r²SCAN+rVV10 predicts that Pca2₁ HfO₂ with 6.25% Sc on cation sites, compensated by vacancies on 1.56% of O sites (biaxially strained (+1%) (111) film, one Hf₃₀Sc₂O₆₃ special quasi-random supercell, monodomain state, direction 1 the long axis and direction 3 the polar axis, with P measured from fluorite) has a clamped-ion contribution to the piezoelectric constant e33 of 0.58 C/m², an ion-relaxation contribution to e33 of -1.72 C/m² and a clamped-ion component C33 of the elastic tensor of 439 GPa. r²SCAN+rVV10 gives wurtzite-type AlN with chromium substituted on 16.7% of the cation sites (zero pressure, one Al₄₀Cr₈N₄₈ SQS, single-domain state) (remark: the gap is narrow, which makes responses unsure) a clamped-ion contribution to the piezoelectric constant e33 of -0.48 C/m², an ion-relaxation contribution to e33 of 2.13 C/m² and a clamped-ion component C33 of the elastic tensor of 435 GPa. r²SCAN+rVV10 gives Ce-substituted Pca2₁ ZrO₂, 18.8% of cation sites (unstressed, one Zr₂₆Ce₆O₆₄ special quasi-random structure, single-domain, long axis labelled 1, positive 3 along the polarization relative to the fluorite parent phase) a clamped-ion contribution to the piezoelectric constant e33 of 0.61 C/m², an ion-relaxation contribution to e33 of -2.25 C/m² and a clamped-ion component C33 of the elastic tensor of 411 GPa. r²SCAN+rVV10 gives Mg and Ta co-doped wurtzite AlN (4.17% and 2.08% of cation sites, respectively) (zero pressure, one Al₄₅Mg₂TaN₄₈ SQS, single-domain state) a clamped-ion contribution to the piezoelectric constant e33 of -0.44 C/m², an ion-relaxation contribution to e33 of 2.05 C/m² and a clamped-ion component C33 of the elastic tensor of 459 GPa. r²SCAN+rVV10 gives wurtzite-type AlN with scandium substituted on 41.7% of the cation sites ((0001)-oriented film at -2% biaxial strain, single Al₂₈Sc₂₀N₄₈ special quasirandom structure, monodomain) a clamped-ion contribution to the piezoelectric constant e33 of -0.66 C/m², an ion-relaxation contribution to e33 of 2.66 C/m² and a clamped-ion component C33 of the elastic tensor of 364 GPa. r²SCAN+rVV10 gives Ca and Si co-doped wurtzite AlN (16.7% and 16.7% of cation sites, respectively) ((0001)-oriented film at +3% biaxial strain, single Al₃₂Ca₈Si₈N₄₈ special quasirandom structure, monodomain) a clamped-ion contribution to the piezoelectric constant e33 of -0.34 C/m², an ion-relaxation contribution to e33 of 2.03 C/m² and a clamped-ion component C33 of the elastic tensor of 391 GPa. r²SCAN+rVV10 predicts that Li and Nb co-doped wurtzite GaN (12.5% and 12.5% of cation sites, respectively) (zero pressure, one Ga₃₆Li₆Nb₆N₄₈ SQS, single-domain state) (remark: the gap is narrow, which makes responses unsure; functionals disagree widely) has a clamped-ion contribution to the piezoelectric constant e33 of -0.70 C/m² and an ion-relaxation contribution to e33 of 0.60 C/m². r²SCAN+rVV10 predicts that polar orthorhombic (Pca21) HfO2 with La on 12.5% of the cation sites, Ti on 6.25% of the cation sites and compensating vacancies on 3.12% of the O sites (stress-free, one quasi-random Hf26La4Ti2O62 cell, single domain, axis 1 the long one and 3 along the polarization as counted from fluorite) (remark: the polar phase is strongly distorted; functionals disagree widely) has a clamped-ion contribution to the piezoelectric constant e33 of 0.43 C/m² and an ion-relaxation contribution to e33 of -1.41 C/m². r²SCAN+rVV10 gives Si-substituted Pca2₁ ZrO₂, 6.25% of cation sites (biaxially strained (-1%) (111) film, one Zr₃₀Si₂O₆₄ special quasi-random supercell, monodomain state, direction 1 the long axis and direction 3 the polar axis, with P measured from fluorite) a clamped-ion contribution to the piezoelectric constant e33 of 0.54 C/m², an ion-relaxation contribution to e33 of -2.43 C/m² and a clamped-ion component C33 of the elastic tensor of 459 GPa. r²SCAN+rVV10 predicts that Pca2₁ Hf₀.₅Zr₀.₅O₂ with 6.25% Ga on cation sites, compensated by vacancies on 1.56% of O sites (biaxially strained (+1%) (001) film, one Hf₁₅Zr₁₅Ga₂O₆₃ special quasi-random supercell, monodomain state, direction 1 the long axis and direction 3 the polar axis, with P measured from fluorite) has a clamped-ion contribution to the piezoelectric constant e33 of 0.55 C/m², an ion-relaxation contribution to e33 of -2.09 C/m² and a clamped-ion component C33 of the elastic tensor of 431 GPa. r²SCAN+rVV10 gives Ca and Si co-doped wurtzite GaN (16.7% and 16.7% of cation sites, respectively) (zero pressure, one Ga₃₂Ca₈Si₈N₄₈ SQS, single-domain state) (remark: functionals disagree widely) a clamped-ion contribution to the piezoelectric constant e33 of -0.74 C/m² and an ion-relaxation contribution to e33 of 1.48 C/m². r²SCAN+rVV10 predicts that wurtzite AlN with Sc on 33.3% of the cation sites ((0001) film at +1% biaxial strain, one quasi-random Al32Sc16N48 cell, single domain) has a clamped-ion contribution to the piezoelectric constant e33 of -0.43 C/m², an ion-relaxation contribution to e33 of 3.33 C/m² and a clamped-ion component C33 of the elastic tensor of 350 GPa. r²SCAN+rVV10 predicts that wurtzite-type Al₀.₇₅Sc₀.₂₅N with gallium substituted on 16.7% of the cation sites ((0001)-oriented film at +1% biaxial strain, single Al₂₈Sc₁₂Ga₈N₄₈ special quasirandom structure, monodomain) has a clamped-ion contribution to the piezoelectric constant e33 of -0.53 C/m², an ion-relaxation contribution to e33 of 2.84 C/m² and a clamped-ion component C33 of the elastic tensor of 377 GPa. r²SCAN+rVV10 predicts that wurtzite-type Al₀.₆₇Sc₀.₃₃N with lutetium substituted on 4.17% of the cation sites (zero pressure, one Al₃₀Sc₁₆Lu₂N₄₈ SQS, single-domain state) has a clamped-ion contribution to the piezoelectric constant e33 of -0.49 C/m², an ion-relaxation contribution to e33 of 3.13 C/m² and a clamped-ion component C33 of the elastic tensor of 354 GPa. r²SCAN+rVV10 gives Al-doped wurtzite Zn₀.₆₇Mg₀.₃₃O with Al on 8.33% of cation sites and charge-compensating vacancies on 4.17% of cation sites (zero pressure, one Zn₂₆Mg₁₆Al₄O₄₈ SQS, single-domain state) a clamped-ion contribution to the piezoelectric constant e33 of -0.38 C/m², an ion-relaxation contribution to e33 of 2.15 C/m² and a clamped-ion component C33 of the elastic tensor of 292 GPa. r²SCAN+rVV10 predicts that wurtzite-type AlN with indium substituted on 8.33% of the cation sites ((0001)-oriented film at -3% biaxial strain, single Al₄₄In₄N₄₈ special quasirandom structure, monodomain) has a clamped-ion contribution to the piezoelectric constant e33 of -0.62 C/m², an ion-relaxation contribution to e33 of 1.59 C/m² and a clamped-ion component C33 of the elastic tensor of 527 GPa.